At the PBEsol ΔSCF on r2SCAN+rVV10 geometries level, an F atom (bonded to B; one of 2 alike) of intact adsorbed BF3 on clean (101) face of TiO2 in the anatase structure (adsorbed at an areal density of 0.86/nm²) (remark: not checked against measurements) shows a F 1s core-electron binding energy shift (ΔCEBE) relative to F bound to B in an isolated BF3 molecule of -3.87 eV.
At the HSE06 ΔSCF on r2SCAN+rVV10 geometries level, a C atom (in C4H12NSi; bonded to 2 H, N and C; one of 2 alike) of the adsorbed product of the step O-H* + SiH2(NEt2)2 → O-SiH2(NEt2)* + HNEt2 on Si(100)-(2×1), with one OH and one H on each dimer, and every OH on the same side of the row (coverage 0.85 per nm²) (remark: its lab check passed, but had no case like this; the surface is metastable, as it has a lower form; the product may have lower forms) shows a C 1s core ionization energy (relative to the vacuum level of the surface with no adsorbate, calibrated using one experimental peak) of 290.64 eV.
According to LAK on r2SCAN geometries, rutile GeO2 (P42/mnm) with Ta on 4.17% of the Ge sites (1.5×10²¹ cm⁻³) (periodic array of neutral dopants, at the undoped r2SCAN lattice, no spin-orbit coupling) (remark: not checked against measurements) has a centroid of the lowest majority-spin Ta d-derived conduction-band level above the VBM of 3.10 eV, a lower edge of the lowest majority-spin Ta d band in the conduction band relative to the VBM of 3.07 eV, a top of the lowest tantalum d level, majority spin, in the conduction band, above the valence band edge of 3.11 eV, an occupation of the lowest majority-spin Ta d state in the CB of 97 % and a tantalum share of the lowest majority-spin Ta d band in the conduction band of 77 %.
According to PBEsol ΔSCF on r2SCAN+rVV10 geometries, a C atom (bonded to 2 H and C, and to 2 Ru of the surface) of intact adsorbed C2H2 on Ru(0001) slab with H adatoms in threefold fcc sites at full monolayer coverage (adsorbed at an areal density of 0.99/nm²) (remark: not checked against measurements; at best metastable, as a reacted form is lower; a bond of the surface opens) has a vacuum-referenced C 1s binding-energy shift ΔEb (adsorbate-free work function φ added) from C attached to H and C in gaseous C2H2 of -2.38 eV.
At the r2SCAN on HSE06 geometries level, an Os_Ga center in beta-gallium oxide (charge +1, spin 1, on the Ga site with 6 O at a mean 2.00 Å, about Cs symmetry, nucleus: Ga with 6 O at 1.91 to 2.16 Å, 3.14 Å from the atom with the most spin, mean of 2 alike) shows a ⁶⁹Ga quadrupolar coupling constant CQ of 12.1 MHz and a Voronoi spin population of the atom of 0.008 electrons.
At the DFT (r2SCAN) level, an O atom (bonded to 3 In and 1 Zn; 3.63 Å from the defect) at interstitial H (charge +1; as a hydroxyl; nearest metals Ga at 2.5 Å, In at 2.5 Å, Ga at 2.8 Å, Zn at 2.9 Å and In at 2.9 Å) in amorphous In-Ga-Zn-O (In:Ga:Zn = 2:1:3) (remark: not checked against measurements; a learned potential made the glass; without the cell's charged background, about 0.2 eV higher per unit of positive charge; with the core hole its sign may differ) shows an O 1s binding energy shift without final-state effects, relative to the O average in the defect-free film of -0.01 eV and an initial-state contribution to the O 1s binding energy shift, referenced to the same atom with no defect present of 0.04 eV.
At the rev-vdW-DF2 level, an ordered monolayer of the sulfonic acid C6H6O3S (R-SO3H → RSO3* + ½ H2, R = phenyl) on clean gold (111) surface (3.92 molecules/nm², 2 per cell) (remark: this kind of calculation missed its lab check; without the herringbone reconstruction) shows a ML thickness (top atom of uncoated substrate to top atom of film, leaving out H) of 7.2 Å.
At the TASK level, N_O near the Al2O3/Al0.25Ga0.75N(0001) interface (Al2O3/Al0.25Ga0.75N interface #2 (N-polar, (000-1)), 4.5 Å on the amorphous Al2O3 side, bonded to 3 Al) (remark: one site in one model; shallow levels aren't counted) shows a most stable defect charge state with the Fermi energy at the valence-band maximum of Al0.25Ga0.75N of 1 e and a lowest-energy charge state with the Fermi level at the Al0.25Ga0.75N CBM of -1 e.
According to PBEsol on HSE06 geometries, N on O's site next to Si on Zr's site in monoclinic ZrO2 [P21/c] (charge 0, spin 1/2, on the O site with 4 Zr at a mean 2.21 Å, about C1 symmetry, nucleus: O with 3 Zr at 2.04 to 2.12 Å, 2.64 Å from the atom with the most spin) (remark: this charge is never the stable one) has a ¹⁷O isotropic hyperfine coupling constant of -3.60 MHz, an anisotropic ¹⁷O hyperfine coupling constant b (A∥ = a + 2b) of -2.50 MHz, a ¹⁷O CQ of -1.19 MHz and a Voronoi spin population of the atom of 0.015 electrons.
According to LAK on r2SCAN geometries, InAlP2:Be (P-4m2, [Be] = 6.8×10²⁰ cm⁻³, 6.25% of In sites) (neutral dopants arranged periodically in an ordered alloy, fixed undoped r2SCAN cell, without spin-orbit interaction) (remark: the same calculation in HSE06 missed its lab check) has a calculated change in Eg on adding as many holes to the undoped host in jellium of 0.024 eV, a hole optical mass in the jellium-doped pure host at equal carrier density of 0.705 m₀ and a bare plasma frequency ωp of the pristine host at equal hole density in a uniform neutralising background of 1.15 eV.
According to r2SCAN ΔSCF on r2SCAN+rVV10 geometries, a surface Al atom (bonded to 3 N, and to Cl of the adsorbate; 1.5 Å below the adsorbate-free surface's top heavy atom) beside reacted SiH2Cl2 (split into ClFH2Si (with F from the slab, with no bond to the surface) and Cl (on Al)) on AlN(10-10), with one F on each top Al and one H on each top N (coverage 1.08 per nm²) (remark: its lab check passed, but had no case like this; other products may be lower) has an Al 2p3/2 chemical shift referenced to the substrate's own Al 2p3/2 line of 0.35 eV, an Al 2p3/2 XPS shift due to initial-state effects, measured from the substrate's own peak of 0.16 eV and a final-state contribution to the Al 2p3/2 core-level shift relative to the substrate peak of 0.19 eV.
At the BEEF-vdW + harmonic transition-state theory on rescaled rev-vdW-DF2 geometries and vibrations level, N out-diffusion at the Co/Si-terminated CoSi(100) surface (1.3 × 10¹⁴ N atoms/cm², migration from the most favorable site 2.15–4.3 Å deep to the most favorable one no deeper than 2.15 Å) (remark: not checked against measurements; a lower route may have been missed) shows a decimal logarithm of the rate constant k in reciprocal seconds at 200 °C of 2.6, a decimal logarithm of the rate constant k in reciprocal seconds at 300 °C of 4.4 and a decimal logarithm of the rate constant k in reciprocal seconds at 400 °C of 5.7.
At the RPBE//r2SCAN+rVV10 level, the etch step (*Ge)2(*SiH)Ge• + XeF2(g) → (*Ge)2(*SiH)GeF + XeF(g) (the dangling bond taking F from XeF2) on H-covered Si0.5Ge0.5(100) surface (2×1, 1 H on each dimer atom) (A_cell = 1.22 nm²) (remark: not checked against measurements; one random arrangement of the alloy) shows a ΔE_ads prior to reaction (< 0 when bound) of 0.13 eV.
According to DFT (r2SCAN), a Zn atom (bonded to 4 O; 2.33 Å from the defect) at an O vacancy with one H 3.4 Å away (charge -1; as H on metal; the missing O was bonded to 1 In, 1 Ga and 2 Zn; the metals nearest to the vacant site are In at 1.4 Å, In at 2.1 Å, In at 2.1 Å, Zn at 3.0 Å and Ga at 3.4 Å) in amorphous In-Ga-Zn-O (In:Ga:Zn = 4:2:3) (remark: such values missed their lab check; a learned potential made the glass; metals trap two of the electrons, and in HSE06 such forms are almost never as stable as charge +1) has a C_Q(⁶⁷Zn) of 31.8 MHz and a ηQ of 0.48.
According to hybrid DFT (HSE06), an O vacancy with added 2 H near the interface of amorphous Al2O3 on amorphous SiO2 (0.5 Å into the amorphous SiO2 from interface 1) (remark: one site in one model) has a total spin magnetisation in charge state -2 of 0.00 Bohr magnetons.
At the HSE06 ΔSCF on r2SCAN geometries level, v_O-Al_Ti in tetragonal strontium titanate [#140] (charge +1, on the O site with 2 Ti at 1.96 Å and 4 Sr at 2.76 Å, atom: Al with 5 O at 1.78 to 1.90 Å, part of the defect) (remark: such values missed their lab check, which had only other elements) shows a ΔEB(Al 2p) relative to Al_Ti (q = -1) of 0.02 eV.
According to DFT (PBEsol), (Zn, Ta) co-doped anatase TiO2 (1 Zn_Ti + 2 Ta_Ti in 16 f.u.) (most stable configuration found, cell and ions fully relaxed, P-4m2 symmetry, ideal anatase axes (a ≤ b), single-domain response at fixed strain, T = 0 K) (remark: the same calculation in r2SCAN+rVV10 missed its lab check) has a directionally averaged static relative permittivity εr of 50.6, a zero-frequency relative permittivity along a of 63.0, a static relative permittivity along the b axis of 63.0 and a static relative permittivity along the c axis of 25.9.
According to optB88-vdW//rev-vdW-DF2, HfF3 adsorbed on Si-terminated HfSi(210) (axes b < c < a) (remark: the same calculation in rev-vdW-DF2 missed its lab check) has a chemisorption or physisorption energy (negative if bound) of -3.27 eV and a formation energy (reference species: Hf(s), HF(g), H2(g)) of -6.74 eV.
At the DD-r2SCAN level, an As_In center in ZB indium phosphide (M_tot = 1 μ_B at q = +1, M_tot = 0 μ_B at q = 0) (remark: from an extrapolated curve; such barriers missed their lab check, and real ones can be far lower) shows a classical electron capture barrier at charge +1 from the configuration coordinate diagram of 0.18 eV.
At the HSE06 ΔSCF on r2SCAN+rVV10 geometries level, an O atom (in C3H8O2V; bonded to C and V; accepting an H bond from O) of the adsorbed product of the step O-VO(OiPr)2* → O-VHO(OiPr)* + Me2C=O (earlier: VO(OiPr)3 binds at O-H and loses OiPr as iPrOH) on α-cristobalite SiO2 (101) with silanol number αOH = 4.9 nm⁻² (single silanols) (adsorbed at an areal density of 0.61/nm²) (remark: not checked against measurements; the product may have lower forms) shows a core-level O 1s binding-energy shift (relative to O bonded to C and V in gaseous VO(OiPr)3) of 0.86 eV.
According to PW6B95-D3(BJ)//ωB97X-D3(BJ), the reactant complex of the gas-phase protolysis RuF5 + HCl → RuClF4 + HF (quartet) (remark: not checked against measurements) has an enthalpy change from the free reactants at 298 K of -69.8 kJ/mol.
At the LAK on r2SCAN geometries level, an O atom (bonded to 1 In, 1 Ga and 1 Zn; 2.66 Å from the defect) at an O vacancy with one H 2.4 Å away (charge -1; as H on metal; the missing O was bonded to 1 In, 1 Ga and 2 Zn; the metals nearest to the vacant site are In at 1.7 Å, In at 1.9 Å, Ga at 2.5 Å, In at 2.5 Å and In at 3.4 Å) in amorphous In-Ga-Zn-O (In:Ga:Zn = 3:2:1) (remark: such values missed their lab check; a learned potential made the glass; it may ionize in a larger cell; metals trap two of the electrons, and in HSE06 such forms are almost never as stable as charge +1) shows a ¹⁷O QCC (C_Q) of -4.31 MHz.
According to r2SCAN+rVV10, single Sr atom on freestanding pristine monolayer GaSe (at its adsorption site) has an atoms-in-molecules (AIM) charge on Sr of 1.53 e, a Hirshfeld atomic spin moment, Sr of 0.00 Bohr magnetons, a total magnetic moment of 0.0 Bohr magnetons, a shortest strontium–selenium distance of 2.85 Å and a shortest strontium–gallium distance of 3.36 Å.
At the HSE06 on r2SCAN geometries level, a Zn atom (bonded to 4 O at 1.94 to 2.10 Å) in a-Ga-Zn-O (cation ratio Ga:Zn = 1:5) (no defects, quench #7) (remark: such values missed their lab check; a learned potential made the glass; the sign means little, as η is near 1) shows a C_Q(⁶⁷Zn) of -26.6 MHz.